According to r2SCAN+rVV10, NH4Zn(NH3)PO4 (space group P2_1/c, #14) has a field gradient Vzz (Zn) of 2.05 ×10²¹ V/m², a field gradient's asymmetry (Zn) of 0.60, a quadrupole coupling size (Zn) of 6.04 MHz, a highest NQR line (Zn) of 1.71 MHz, a field gradient Vzz (P) of 0.61 ×10²¹ V/m² and a field gradient's asymmetry (P) of 0.78.
At the r2SCAN+rVV10 level, C8H5NO8U (space group C2/c, #15) shows a field gradient Vzz (N) of 1.60 ×10²¹ V/m², a field gradient's asymmetry (N) of 0.46, a quadrupole coupling size (N) of 0.793 MHz, a highest NQR line (N) of 0.687 MHz, a field gradient Vzz (U) of 92.5 ×10²¹ V/m² and a field gradient's asymmetry (U) of 0.08.
At the r2SCAN level, Sr3VN3 (space group Cmcm) shows a field gradient Vzz (V) of 13.1 ×10²¹ V/m², a field gradient's asymmetry (V) of 0.53, a quadrupole coupling size (V) of 16.4 MHz and a highest NQR line (V) of 3.42 MHz.
According to r2SCAN, SrCuAlSi2 (space group I-4m2) has a field gradient Vzz (Si) of 2.69 ×10²¹ V/m² and a field gradient's asymmetry (Si) of 0.27.
At the r2SCAN level, V6AuGa (space group C2/m, #12) shows a field gradient Vzz (Ga) of 4.26 ×10²¹ V/m², a field gradient's asymmetry (Ga) of 0.07, a quadrupole coupling size (Ga) of 17.6 MHz and a highest NQR line (Ga) of 8.82 MHz.
According to r2SCAN, LaGaOS2 (space group Pbcm) has a field gradient Vzz (La) of -10.2 ×10²¹ V/m², a field gradient's asymmetry (La) of 0.31, a quadrupole coupling size (La) of 50.6 MHz, a highest NQR line (La) of 10.7 MHz, a field gradient Vzz (Ga) of -4.77 ×10²¹ V/m² and a field gradient's asymmetry (Ga) of 0.99.
According to r2SCAN, RbZn(HSeO3)2Cl (space group P2/c) has a field gradient Vzz (Se) of -39.0 ×10²¹ V/m², a field gradient's asymmetry (Se) of 0.33, a field gradient Vzz (Cl) of 9.26 ×10²¹ V/m², a field gradient's asymmetry (Cl) of 0.18, a quadrupole coupling size (Cl) of 18.3 MHz and a highest NQR line (Cl) of 9.20 MHz.
At the r2SCAN+rVV10 level, CuAlGeTe4 (space group I-4, #82) shows a field gradient Vzz (Te) of 43.4 ×10²¹ V/m² and a field gradient's asymmetry (Te) of 0.77.
According to r2SCAN, La3Ag2Al (space group P4/mmm, #123) has a field gradient Vzz (Al) of -1.21 ×10²¹ V/m², a field gradient's asymmetry (Al) of 0.00, a quadrupole coupling size (Al) of 4.31 MHz and a highest NQR line (Al) of 1.29 MHz.
According to r2SCAN+rVV10, FrZn2Br5 (space group P21/m) has a field gradient Vzz (Fr) of 9.90 ×10²¹ V/m² and a field gradient's asymmetry (Fr) of 0.71.
According to r2SCAN+U, Ca2CuRh3O8 (space group Cm, #8) has a field gradient Vzz (Cu) of -4.89 ×10²¹ V/m², a field gradient's asymmetry (Cu) of 0.61, a quadrupole coupling size (Cu) of 26.0 MHz and a highest NQR line (Cu) of 13.8 MHz.
According to r2SCAN, Cu3Mn3Te8 (space group R-3m, #166) has a field gradient Vzz (Mn) of 0.46 ×10²¹ V/m², a field gradient's asymmetry (Mn) of 0.51, a quadrupole coupling size (Mn) of 3.65 MHz and a highest NQR line (Mn) of 1.05 MHz.
According to r2SCAN, Sr3Ag2In3 (space group Cmcm, #63) has a field gradient Vzz (Ag) of 7.15 ×10²¹ V/m² and a field gradient's asymmetry (Ag) of 0.22.
According to r2SCAN+rVV10, ordered YSb0.8As0.2 (space group I4/mmm, #139) has a field gradient Vzz (As) of -3.72 ×10²¹ V/m², a field gradient's asymmetry (As) of 0.00, a quadrupole coupling size (As) of 28.0 MHz and a highest NQR line (As) of 14.0 MHz.
At the r2SCAN+rVV10 level, Tl5Sb2Br12 (space group C2/m) shows a field gradient Vzz (Sb) of -11.0 ×10²¹ V/m², a field gradient's asymmetry (Sb) of 0.21, a quadrupole coupling size (Sb) of 145 MHz and a highest NQR line (Sb) of 43.1 MHz.
According to r2SCAN+rVV10, C14H13BrF4N2O (space group P-1, #2) has a field gradient Vzz (O) of 15.5 ×10²¹ V/m², a field gradient's asymmetry (O) of 0.42, a quadrupole coupling size (O) of 9.58 MHz, a highest NQR line (O) of 2.78 MHz, a field gradient Vzz (Br) of 86.2 ×10²¹ V/m² and a field gradient's asymmetry (Br) of 0.08.
According to r2SCAN, Sr4GdBiO8 (space group P2/m, #10) has a field gradient Vzz (Gd) of 11.6 ×10²¹ V/m², a field gradient's asymmetry (Gd) of 0.15, a quadrupole coupling size (Gd) of 355 MHz, a highest NQR line (Gd) of 178 MHz, a field gradient Vzz (Bi) of -50.4 ×10²¹ V/m² and a field gradient's asymmetry (Bi) of 0.62.
According to r2SCAN+U+rVV10, CuRh2F11 (space group Iba2, #45) has a field gradient Vzz (Cu) of -23.5 ×10²¹ V/m², a field gradient's asymmetry (Cu) of 0.08, a quadrupole coupling size (Cu) of 125 MHz, a highest NQR line (Cu) of 62.7 MHz, a field gradient Vzz (Rh) of 14.7 ×10²¹ V/m² and a field gradient's asymmetry (Rh) of 0.75.
At the r2SCAN level, PaVCo2H6 (space group R-3m, #166) shows a field gradient Vzz (V) of 3.50 ×10²¹ V/m², a field gradient's asymmetry (V) of 0.00, a quadrupole coupling size (V) of 4.40 MHz, a highest NQR line (V) of 0.943 MHz, a field gradient Vzz (Co) of 0.65 ×10²¹ V/m² and a field gradient's asymmetry (Co) of 0.00.
According to r2SCAN, YScPtAu (space group P4mm, #99) has a field gradient Vzz (Y) of -2.70 ×10²¹ V/m², a field gradient's asymmetry (Y) of 0.00, a field gradient Vzz (Sc) of 0.94 ×10²¹ V/m², a field gradient's asymmetry (Sc) of 0.00, a quadrupole coupling size (Sc) of 5.00 MHz and a highest NQR line (Sc) of 1.07 MHz.
According to r2SCAN, Zr3Fe8Sn (space group R3m) has a field gradient Vzz (Sn) of -1.60 ×10²¹ V/m² and a field gradient's asymmetry (Sn) of 0.00.
At the r2SCAN level, Ti2MnRh2CuAl2 (space group P-4m2, #115) shows a field gradient Vzz (Ti) of -1.33 ×10²¹ V/m², a field gradient's asymmetry (Ti) of 0.97, a quadrupole coupling size (Ti) of 7.97 MHz, a highest NQR line (Ti) of 1.54 MHz, a field gradient Vzz (Mn) of -1.61 ×10²¹ V/m² and a field gradient's asymmetry (Mn) of 0.00.
At the r2SCAN level, Mg4RhPt3 (space group P4/mmm, #123) shows a field gradient Vzz (Rh) of 1.57 ×10²¹ V/m² and a field gradient's asymmetry (Rh) of 0.00.
According to r2SCAN, LaBiO3 (space group R-3, #148) has a field gradient Vzz (La) of 8.69 ×10²¹ V/m², a field gradient's asymmetry (La) of 0.00, a quadrupole coupling size (La) of 43.3 MHz, a highest NQR line (La) of 9.27 MHz, a field gradient Vzz (Bi) of -53.0 ×10²¹ V/m² and a field gradient's asymmetry (Bi) of 0.00.
At the r2SCAN level, HfSiAs (space group P4/nmm, #129) shows a field gradient Vzz (Hf) of 2.84 ×10²¹ V/m², a field gradient's asymmetry (Hf) of 0.00, a quadrupole coupling size (Hf) of 232 MHz, a highest NQR line (Hf) of 49.6 MHz, a field gradient Vzz (Si) of -5.32 ×10²¹ V/m² and a field gradient's asymmetry (Si) of 0.00.
At the r2SCAN level, Li3GeF7 (space group Cm, #8) shows a field gradient Vzz (Ge) of 0.75 ×10²¹ V/m², a field gradient's asymmetry (Ge) of 0.74, a quadrupole coupling size (Ge) of 3.57 MHz and a highest NQR line (Ge) of 0.568 MHz.
At the r2SCAN level, Na4LaCe3S8 (space group R-3m, #166) shows a field gradient Vzz (La) of 5.15 ×10²¹ V/m², a field gradient's asymmetry (La) of 0.00, a quadrupole coupling size (La) of 25.6 MHz and a highest NQR line (La) of 5.49 MHz.
According to r2SCAN, rhombohedral KIO3 has a field gradient Vzz (K) of 0.25 ×10²¹ V/m², a field gradient's asymmetry (K) of 0.00, a quadrupole coupling size (K) of 0.358 MHz, a highest NQR line (K) of 0.179 MHz, a field gradient Vzz (I) of -52.7 ×10²¹ V/m² and a field gradient's asymmetry (I) of 0.00.
According to r2SCAN, ScPtSi3 (space group Cmmm, #65) has a field gradient Vzz (Sc) of 0.81 ×10²¹ V/m², a field gradient's asymmetry (Sc) of 0.39, a quadrupole coupling size (Sc) of 4.32 MHz and a highest NQR line (Sc) of 0.911 MHz.
At the r2SCAN+U level, MgNiSnO(PO4)2 (space group Pnma) shows a field gradient Vzz (Mg) of -0.77 ×10²¹ V/m², a field gradient's asymmetry (Mg) of 0.98, a quadrupole coupling size (Mg) of 3.68 MHz, a highest NQR line (Mg) of 0.977 MHz, a field gradient Vzz (Ni) of -4.22 ×10²¹ V/m² and a field gradient's asymmetry (Ni) of 0.22.
According to r2SCAN, Au2SnP2 (space group Cmcm, #63) has a field gradient Vzz (Sn) of 5.99 ×10²¹ V/m², a field gradient's asymmetry (Sn) of 0.69, a field gradient Vzz (P) of -5.81 ×10²¹ V/m² and a field gradient's asymmetry (P) of 0.43.
At the r2SCAN level, Sr2Ir4GaSi3 (space group P-4m2) shows a field gradient Vzz (Sr) of 2.42 ×10²¹ V/m², a field gradient's asymmetry (Sr) of 0.31, a quadrupole coupling size (Sr) of 17.8 MHz, a highest NQR line (Sr) of 2.95 MHz, a field gradient Vzz (Ga) of -1.73 ×10²¹ V/m² and a field gradient's asymmetry (Ga) of 0.00.